Computed values

## PH₃/monoclinic WO₃(001) adsorption system, bare surface, coverage 0.92 per nm², intact
RPBE-D3//r2SCAN+rVV10 results
remark: not checked against measurements
adsorption energy, defined as E(adsorbate/surface) − E(surface) − E(free adsorbate): -0.65 eV

## an O vacancy near the interface of SiO2 on the polar faces of Al0.25Ga0.75N, 5.6 Å into the amorphous SiO2 from interface 1, the metal face, (0001), of Al0.25Ga0.75N against SiO2, at a site bonded to 2 Si
HSE results
remark: one site in one model; not converged with the cell's size; this method missed its lab check
Et − Ev (+2/+1), Al₀.₂₅Ga₀.₇₅N: 2.79 eV
(+2/+1) charge transition level below the CBM of Al₀.₂₅Ga₀.₇₅N: 0.93 eV
(+2/+1) charge transition level above the VBM of amorphous SiO₂: 3.81 eV
conduction band minimum of amorphous SiO₂ minus the (+2/+1) charge transition level: 3.66 eV
Et − Ev (+1/0), Al₀.₂₅Ga₀.₇₅N: 2.84 eV
(+1/0) charge transition level below the CBM of Al₀.₂₅Ga₀.₇₅N: 0.88 eV

## reaction Mo((CH3)3CN)2Cl2* → Mo((CH3)3CN)2Cl* + Cl* on Mo(110) precovered with 9.1 NH per nm², 1.75 nm² cell
harmonic transition-state theory on optB88-vdW//rev-vdW-DF2 results
remark: the same calculation in rev-vdW-DF2 missed its lab check on clean surfaces' barriers; the layer rearranges into a higher form than its reference, and a lower one may exist; the layer has a lower arrangement that the search missed; the barrier may be far too high, as the path may not begin at the reactant's lowest pose; no saddle was found on the path; may be too fast, as any rise to the separated fragments isn't counted
log10(kf/s⁻¹) at 200 °C: 10.5
log10(kf/s⁻¹) at 300 °C: 11.1
log10(kf/s⁻¹) at 400 °C: 11.5

## C (space group Fd3̄m), defect pair of B on a lattice site and a native C interstitial, charge 0, C1 but nearly Cs symmetry, atom: the defect's C, with 2 C and 1 B as neighbours
r²SCAN results
Einstein wavenumber ν̃_E in the stiffest direction with the remaining atoms held fixed: 1672 cm-1
Einstein-oscillator wavenumber ν̃_E for one atom vibrating along its second-stiffest axis in an otherwise rigid lattice: 975 cm-1
single-atom vibrational frequency in the softest direction with all other atoms frozen: 352 cm-1

## O vacancy near the SiO₂/GaN interface, polar faces of GaN, 6.1 Å into the amorphous SiO2 from interface 1, the Ga face, (0001), of GaN against SiO2, total charge 0, reaction: Si-Si + a free H atom → Si• + H-Si, or a bridge of H
RPBE results
remark: one path at one site in one model; not checked against measurements
final-state energy relative to the neutral site and a free H atom: -1.44 eV

## tungsten nitride (WN) (space group Pm3̄m), one S atom captured by the N monovacancy, S next to 4 W and 8 N
r²SCAN results
shortest S-W interatomic distance: 2.26 Å
shortest S-N interatomic distance: 2.92 Å
S–vacancy distance (vacancy on the nearest ideal N site): 0.00 Å

## m-ZrO₂, defect pair of substitutional Ga on the Zr site and substitutional N on the O site, charge +1, spin 1/2, on the O site with 3 Zr at a mean 2.09 Å, about C1 symmetry, nucleus: Zr with 7 O at 2.01 to 2.38 Å and 1 N at 2.95 Å, 2.95 Å from the atom with the most spin
r2SCAN on HSE06 geometries results
remark: this charge is never the stable one
quadrupole interaction constant eQV_zz/h for zirconium-91: -38.1 MHz
net unpaired spin inside the atomic Voronoi polyhedron: 0.005 electrons

## amorphous InGaZnO₄ generated with a cooling rate of 3 K/ps, O atom (bonded to 1 In, 1 Ga and 2 Zn; 3.83 Å from the defect) at an O vacancy with one H 2.1 Å away (charge -1; as H on metal; the missing O was bonded to 2 In, 1 Ga and 1 Zn; the metals nearest to the vacant site are In at 1.3 Å, In at 2.1 Å, Ga at 2.3 Å, Zn at 2.7 Å and Ga at 3.4 Å)
HSE06 on r2SCAN geometries results
remark: such values missed their lab check; a learned potential made the glass; metals trap two of the electrons, and in HSE06 such forms are almost never as stable as charge +1
¹⁷O quadrupolar coupling constant C_Q: -2.82 MHz

## aqueous cleavage of the Si-Ge bond of SiH-Ge at a corner of a ten-atom cage cut from silicon and capped with H, as on a (111) face, with Si elsewhere (a cluster model of SiGe) by HF, 3 further explicit waters, etchant at 1 mol/L, associative path
r2SCAN-D4/SMD//B3LYP-D4 results
remark: this method missed its lab check
relative Gibbs energy of the pre-reactive complex (25 °C, separated reactants as zero): 28.3 kJ/mol
relative Gibbs energy of TS1 (Si-F bond forming and H transfer, 25 °C, separated reactants taken as zero): 83.1 kJ/mol
free energy of intermediate 1 (adduct) at 25 °C with respect to the separated reactants: 79.0 kJ/mol
Gibbs free energy of the second intermediate (bond cleaved, new group on the central atom) relative to the separated reactants at 25 °C: 86.6 kJ/mol
free energy of the H-transfer transition state TS3 relative to the isolated reactants at 25 °C: 84.6 kJ/mol
product-complex free energy at 25 °C, referenced to the free reactants: 6.2 kJ/mol

## PH₃ on clean RuO₂(110), coverage 0.85 per nm², intact
r2SCAN+rVV10 results
remark: this method missed its lab check; the slab's magnetism is unchecked; the slab's magnetism is probably much exaggerated; at best metastable, as a reacted form is lower in r2SCAN+rVV10
adsorption energy, defined as E(adsorbate/surface) − E(surface) − E(free adsorbate): -1.63 eV

## the reaction SiHI3* → SiHI2* + I* on Si/Ti-terminated C54-TiSi2(131) (axes a < b < c)
rev-vdW-DF2 results
remark: this method missed its lab check; it probably has a faster way to split; further bonds break past the saddle
activation energy from the adsorbed reactant: 0.03 eV
TS energy vs. gas-phase reactant: -2.93 eV

## interstitial Cu atom in the vicinity of the SiO₂/Si₃N₄ interface, 0.5 Å into the amorphous SiO2 from interface 2, bonded to 2 N + 2 O at charge +2, bonded to 1 N + 1 O + 2 Si at charge -1
HSE results
remark: one site in one model; one charge is only metastable; its depth differs with its charge; this method missed its lab check; includes rebonding
Franck–Condon (vertical) transition level from charge +2 to +1, above Ev of a-Si₃N₄: 1.03 eV
reorganization energy in the final charge state, q = +2 → +1: 1.33 eV
configuration coordinate displacement ΔQ for the +2/+1 transition: 36.4 amu^½ Å

## wurtzite GaN (space group P6₃mc), defect pair of an interstitial H atom and a native N interstitial, net spin 1 μB at charge +1 and 0 μB at charge 0
r²SCAN results
remark: such energies were too low in their lab check
photon energy of vertical emission on electron capture at charge +1, if radiative: 0.38 eV
E_opt (vertical), electron photoionization to the conduction band from charge 0: 2.05 eV
Eem for hole capture at q = 0 (vertical, if radiative): 0.32 eV
E_opt (vertical), hole photoionization to the valence band from charge +1: 1.98 eV

## the gas-phase silylation Pt(CH3)2(CO)2 + Si2H6 → Pt(SiH3)(CH3)(CO)2 + SiH3CH3
ωB97X-D3(BJ) results
r_Pt–Si (new bond in product 1): 2.36 Å
Mayer bond order of the first product's new platinum–silicon bond: 0.83
q_Hirshfeld(Pt) in product 1: 0.19 e
length of the new silicon–carbon bond in the second reaction product: 1.87 Å
MBO(Si–C) for the new bond in the second product: 1.10
Hirshfeld charge on Si in the second product: 0.31 e

## β-Si₃N₄(0001) with 6.0 NH₂/nm² and 6.0 NH/nm², band of the C-H stretch of CH2 bonded to two C (the lower in wavenumber of 2 such; one mode per cell) at the reacting site after the step Ru(chd)(CO)3 → Ru(chd)(CO)2* + CO (chd = 1,3-cyclohexadiene), 1.5 nm² cell
GGA-PBEsol results
remark: not checked against measurements; the product may have lower forms
IR intensity per cell with the field normal to the surface: 0.3 km/mol

## hydroxyl-terminated α-Al₂O₃(0001) (15.3 μ-OH/nm²), loss peak (mostly the antisymmetric C-H stretch of CH3 bonded to N) in the infrared difference spectrum (after less before, reacting groups only, field normal to the surface, 20 cm-1 line width) of the step O-H* + O-SiMe2(NMe2)* → (O)2SiMe2* + HNMe2 (earlier: SiMe2(NMe2)2 binds at O-H and loses NMe2 as HNMe2), 1.4 nm² cell
r2SCAN+rVV10 results
remark: such values missed their lab check in r2SCAN+rVV10; the product may have lower forms
vibrational frequency in the harmonic approximation: 2986 cm-1